Task: estimate the r2SCAN+rVV10 result for La4N2Se3 (C2/c).
Answer: rms displacement at 298 K (La, a) 0.081 Å, rms displacement at 298 K (La, b) 0.079 Å, rms displacement at 298 K (La, c) 0.088 Å, rms displacement at 298 K (N, a) 0.088 Å, rms displacement at 298 K (N, b) 0.086 Å and rms displacement at 298 K (N, c) 0.094 Å

Q: What does r2SCAN with spin–orbit coupling give for AgIn(SeO4)2 (C2/m) (remark: The undoped crystal's own electrons and holes change the coefficient by 10 μV/K or more up to 10¹⁸ per cm³ at 900 K, and the second set's often at heavier doping and lower temperature too. Those values hang on the gap, and on giving electrons and holes the same relaxation time. r2SCAN usually makes a gap too narrow. HSE06 gives these bands a gap of 2.76 eV; The holes are so heavy that they may hop rather than move in bands, which the calculation assumes)?
A: The undoped conductivity over relaxation time (900 K) is 0.0022 ×10¹⁸ per Ω m s.